With PET-OMat-S (machine-learned potential), we obtain for ZnBeS2 in P-4m2 an elastic tensor component C44 of 58.33 GPa, a Poisson's ratio from the Hill-averaged bulk and shear moduli of 0.261, a longitudinal wave velocity of the polycrystalline aggregate of 6.480 km s⁻¹, a polycrystalline shear wave velocity of 3.687 km s⁻¹ and a θD^el of 472.7 K.